Formula  Symmetry  System  Functional  Remark  Result  experiment
pyrite-type PbO2  Pa-3  (110) surface, 5.7 Å film  DFT (r2SCAN)  -  valence band maximum below the vacuum level 6.9 eV  -
(010) Ag<sub>2</sub>HgSnS<sub>3</sub>Te surface  Cm  slab thickness = 12.3 Å  DFT (PBEsol)  -  calculated E<sub>g</sub> 0.7 eV  -
1T-ZrTe2  P-3m1  Ga substituting for Zr, 25% Ga  LAK  -  density of states within about 0.4 eV of the Fermi energy 0.388 states/eV per atom  -
Zr<sub>4</sub>CN  F222  -  DFT (PBEsol)  -  V/N 16 Å^3/atom  -
(010) NaSr<sub>3</sub>Sb<sub>2</sub>H surface  Immm  slab thickness = 12.2 Å  hybrid DFT (HSE06)  doubtful: it includes the strain energy of another functional's geometry  surface energy per unit area 0.7 J m-2  -
Rh2Ag3AuZn6  I4mm  -  DFT (PBEsol)  -  calculated E<sub>g</sub> 0.0 eV  -
Y4AgSeS2  P2/m  neutral Se-on-Ag antisite, 32-atom cell, from the pure elements  r2SCAN+SOC  doubtful: it includes the strain energy of another functional's geometry  defect formation enthalpy ΔH<sub>f</sub> -4.0 eV  -
BaIr2Sn2  I4/mmm  (100) surface, 6.7 Å film  DFT (r2SCAN)  doubtful: it includes the strain energy of another functional's geometry  surface energy per unit area 1.1 J m-2  -
vanadium oxydibromide  Immm  -  TM  -  largest single-site spin moment (m<sub>max</sub>) 1.032 Bohr magnetons  -
In<sub>2</sub>Ga<sub>3</sub>P<sub>4</sub>As  Imm2  -  DFT (PBEsol)  -  bulk modulus B 74 GPa  -
Y<sub>6</sub>MnSn<sub>2</sub>  -  (10-10) film, approximately 14 Å thick, indexed in the unit cell of the ordered structure  DFT (r2SCAN)  -  work function 3.1 eV  -
ZrAg<sub>3</sub>S<sub>4</sub>  P-43m  Va<sub>Ag</sub><sup>0</sup> center, 32-atom cell, chemical potentials of the pure elements  rSCAN  doubtful: it includes the strain energy of another functional's geometry  defect formation enthalpy ΔH<sub>f</sub> 1.5 eV  -
(110) KAgC<sub>2</sub> surface  P4/mmm  slab thickness = 9.0 Å  hybrid DFT (HSE06)  -  valence band maximum below the vacuum level 5.8 eV  -
(010) Ga<sub>2</sub>Ti<sub>2</sub>O<sub>7</sub> surface  P2<sub>1</sub>/c  slab thickness = 14.7 Å  HSEsol  doubtful: it includes the strain energy of another functional's geometry  surface energy per unit area 1.1 J m-2  -
(10-10) AlTiSiN surface  P6<sub>3</sub>mc  slab thickness = 4.9 Å  DFT (PBEsol)  doubtful: the cells may differ in a second way, such as a distortion that only some of them made, so their differences needn't come from the stated change  surface energy per unit area 1.4 J m-2  -
PtAu<sub>2</sub>  P-3m1  -  hybrid DFT (HSE06)  -  density of states within about 0.2 eV of the Fermi energy 0.301 states/eV per atom; mean magnitude of the group velocity on the Fermi surface 11.44 10⁵ m/s  -
In<sub>2</sub>Al<sub>5</sub>As<sub>4</sub>Sb<sub>3</sub>  Cm  Va<sub>In</sub><sup>0</sup> center (next to 3 As and 1 Sb), 42-atom cell, chemical potentials of the pure elements  DFT (PBEsol)  doubtful  defect formation enthalpy ΔH<sub>f</sub> 0.9 eV  -
(101) Cs<sub>2</sub>TeI<sub>4</sub> surface  I4/mmm  slab thickness = 12.9 Å  HISS  doubtful: it includes the strain energy of another functional's geometry  surface energy per unit area 0.1 J m-2  -
α-Ta2C  P-3m1  Ga substituting for Ta, 1 in 18  hybrid DFT (HSE06)  -  density of states within about 0.4 eV of the Fermi energy 0.195 states/eV per atom  -
(10-10) PdNiGe surface  P-62m  slab thickness = 16.1 Å  DFT (r2SCAN)  -  surface energy per unit area 1.6 J m-2  -
YCu3Ga2  P63/mmc  Ge substituting for Ga, 1 in 12  PET-MAD-S 1.6 (machine-learned potential)  -  substitution energy -0.1 eV  -
tin monosulfide  P2<sub>1</sub>2<sub>1</sub>2<sub>1</sub>  -  HISS  -  calculated lowest direct bandgap 1.970 eV  SnS (orthorhombic, Pnma): smallest direct gap 1.3 eV
K2LiInAs2  Cmce  (110) surface, 9.9 Å film  HSEsol  -  electron affinity 2.5 eV  -
(100) U<sub>2</sub>Pt<sub>2</sub>In surface  P4/mbm  slab thickness = 3.8 Å  PBEsol+D3(BJ)-ATM  not the ground state  density of states within about 0.2 eV of the Fermi energy 2.700 states/eV per atom; spin polarization ratio near the Fermi energy 60.07 %; largest single-site spin moment (m<sub>max</sub>) 2.091 Bohr magnetons  -
TiPd  P21/m  (010) surface, 13.6 Å film  DFT (PBEsol)  -  calculated E<sub>g</sub> 0.0 eV  -
VAl4O7  Cmcm  neutral O vacancy (site 3 of 3), 24-atom cell  r2SCAN+D3(BJ)-ATM  -  total spin magnetic moment of the cell 6 Bohr magnetons; largest single-site spin moment (m<sub>max</sub>) 2.433 Bohr magnetons  -
TaW<sub>2</sub>B<sub>4</sub>  Immm  Va<sub>B</sub><sup>0</sup> center (9-fold site), 35 atoms/cell  DFT (r2SCAN)  -  average outward relaxation of the first-neighbor shell around the defect -0.009 Å; largest host-atom relaxation distance 0.037 Å  -
(100) Na<sub>3</sub>CoO<sub>2</sub> surface  P4<sub>2</sub>/mnm  slab thickness = 13.9 Å  DFT (PBEsol)  -  calculated E<sub>g</sub> 0.4 eV  -
Ni<sub>3</sub>Al<sub>2</sub>ZnGa  C2/m  -  vdW-DF3-opt1  doubtful: it includes the strain energy of another functional's geometry  enthalpy of mixing ΔH<sub>mix</sub> from the R-3m end members Ni<sub>3</sub>Zn<sub>3</sub>Ga and Ni<sub>3</sub>Al<sub>3</sub>Ga 3.163 meV per atom  -
(10-10) BaGdO<sub>3</sub> surface  R-3c  slab thickness = 5.3 Å  DFT (PBEsol)  -  largest single-site spin moment (m<sub>max</sub>) 6.521 Bohr magnetons  -
PtIn<sub>2</sub>  Fm-3m  Ta<sub>Pt</sub> center, substitution level 1/8  hybrid DFT (HSE06)  -  density of states within about 0.4 eV of the Fermi energy 0.373 states/eV per atom  -
SrSnGeO<sub>5</sub>  C2/c  In<sub>Ge</sub> center, substitution level 1/4  PET-OMat-S (machine-learned potential)  -  substitution energy 2.9 eV  -